Calculated properties

r²SCAN gives CaBiO2I in I4mm a magnetization M of 0.00 Bohr magnetons per atom.

GGA-PBE gives Ce3Ga11 in Immm a cell volume per atom of 20.1 Å3/atom.

r²SCAN+rVV10 predicts that MgCdGe₂P₄ in #82 has a formation energy of -0.28 eV/atom.

r²SCAN+rVV10 predicts that CsRbCl₂ in #123 (remark: without LO-TO splitting) has a top zone-centre optical mode of 161 cm^-1.

the learned potential PET-OMATPES, at its own relaxed structure and not DFT's predicts that Pa₂Ni₅B₄ in #69 has a MLIP-relaxed volume of 11.60 Å3/atom, a MLIP formation energy (MLIP-relaxed structures) of -0.378 eV/atom and a machine-learned force field energy above the hull of competing phases at MLFF-optimised geometries of 167 meV/atom.

r²SCAN predicts that Tb₂(O₂)₃ in #167 has a formation energy of -2.27 eV/atom.

GGA-PBEsol gives CsTaS3 in P212121 a magnetization M of 0.00 Bohr magnetons per atom.

r²SCAN+rVV10 predicts that Rb₂Nb₃Cl₉ in #12 has a density of 3.49 g/cm^3, a decomposition energy (negative if stable) of -26 meV/atom and an E_coh of 4.25 eV/atom.

r²SCAN gives Ti₂Mn₃Si in #194 a density of 5.98 g/cm^3 and an electronic density of states at the Fermi level N(E_F) of 0.70 per eV per atom.

r²SCAN+rVV10 predicts that CoCrMoO₆ in #102 has a cell volume per atom of 9.8 Å3/atom.

DD-RSH-CAM with spin-orbit coupling predicts that In₂TeCl₆ in #225 has a theoretical DD-RSH-CAM minimum direct gap minus fundamental gap of 0.18 eV.

r²SCAN gives Fe8Co3Rh5 in Pm-3m a cell volume per atom of 12.8 Å3/atom.

r²SCAN predicts that Na2BeGeO4 in Pc (no spin) has a cell volume per atom of 11.3 Å3/atom.

r²SCAN gives MgCoIO₆ in #149 a formation energy of -1.24 eV/atom.

r²SCAN+rVV10 predicts that BaAl₄Te₇ in #31 has a cell volume per atom of 33.3 Å3/atom.

r²SCAN+rVV10 gives La2O2Cl in P-3m1 a cell volume per atom of 20.6 Å3/atom.

r²SCAN+rVV10 gives InAlP2 in I-42d a magnetization M of 0.00 Bohr magnetons per atom.

HSEsol predicts that LaCu(CN2)S in Cmcm has a magnetization M of 0.00 Bohr magnetons per atom.

GGA-PBE predicts that RbAuCl₃ in #139 has a density of 4.13 g/cm^3, a decomposition energy (negative if stable) of 12 meV/atom and an E_coh of 2.68 eV/atom.

r²SCAN+U+rVV10 predicts that FeMoO₄Br in #44 has a magnetization M of 0.00 Bohr magnetons per atom.

r²SCAN+rVV10 gives Cs2SrMgBi2 in Ibam a bulk elastic modulus of 17 GPa.

DD-r²SCANH with spin-orbit coupling gives Ba₃HfSn₂O₉ in #164 a DD-r2SCANH minimum direct gap minus fundamental gap of 0.22 eV.

GGA-PBE gives CePt3B in P4mm a shear modulus G of 61.5 GPa and an E-modulus of 165 GPa.

r²SCAN predicts that HfBe6B6 in R-3m has a cell volume per atom of 9.3 Å3/atom.